DFT results

HfO2 [Pca21], Si-vacancy pair (Si(Hf)–V(O)), charge -1, spin 1/2, on the O site with 3 Hf at a mean 2.10 Å, about C1 symmetry, nucleus: O with 1 Si at 1.75 Å and 2 Hf at 2.08 to 2.24 Å, 1.75 Å from the atom with the most spin / DD-PBE0 on HSE06 geometries (remark: the electron may be partly the host's own; the sign means little, as η is near 1) / electric quadrupole interaction constant eQV_zz/h of O-17: -2.92 MHz
monoclinic ZrO2 [P21/c], N-Nb pair (N(O)–Nb(Zr)), charge +1, spin 1/2, on the O site with 3 Zr at a mean 2.09 Å, about C1 symmetry, nucleus: O with 1 Nb at 1.91 Å and 2 Zr at 2.18 to 2.26 Å, 2.66 Å from the atom with the most spin / PBEsol on HSE06 geometries (remark: this charge is never the stable one; the sign means little, as η is near 1) / electric quadrupole interaction constant eQV_zz/h of O-17: -1.37 MHz
HfZrO4 [Pc], Au on Hf's site, polar orthorhombic phase, Hf and Zr in alternate (001) planes, charge -2, spin 1/2, about C1 symmetry, nucleus: O with 1 Hf at 2.01 Å, 1 Zr at 2.10 Å and 1 Au at 2.16 Å, 2.16 Å from the atom with the most spin / r²SCAN on HSE06 geometries / electric quadrupole interaction constant eQV_zz/h of O-17: -4.17 MHz / spin density integrated over the atom's Voronoi cell: 0.119 electrons
α-Al2O3, Hf-Zr pair (Hf(Al)–Zr(Al)), charge +1, spin 1/2, about C3 symmetry, nucleus: O with 3 Al at 1.84 to 1.99 Å and 1 Zr at 2.02 Å, 2.02 Å from the atom with the most spin, mean of 3 alike / HSE (remark: the sign means little, as η is near 1) / electric quadrupole interaction constant eQV_zz/h of O-17: 2.51 MHz / electric field gradient asymmetry parameter: 0.91
β-Ga2O3, Ta-on-Ga substitution (Ta(Ga)), charge +1, spin 1/2, on the Ga site with 6 O at a mean 2.00 Å, about Cs symmetry, nucleus: O with 2 Ga at 1.85 to 1.97 Å and 1 Ta at 2.01 Å, 2.01 Å from the atom with the most spin, mean of 2 alike / HSE (remark: sensitive to the k-mesh; the sign means little, as η is near 1) / electric quadrupole interaction constant eQV_zz/h of O-17: -3.17 MHz / electric field gradient asymmetry parameter: 0.97
rutile GeO2 [P42/mnm], Cr-on-Ge substitution (Cr(Ge)), charge -1, spin 3/2, about D2h symmetry, nucleus: O with 2 Ge at 1.84 Å and 1 Cr at 1.96 Å, 1.96 Å from the atom with the most spin, mean of 2 alike / r²SCAN on HSE06 geometries / electric quadrupole interaction constant eQV_zz/h of O-17: 7.15 MHz / spin density integrated over the atom's Voronoi cell: 0.024 electrons